Calculated properties

1. IrTe2 [C2/m]: PBE+D3(BJ) minimum distance from Ir to any other atom 2.600 Å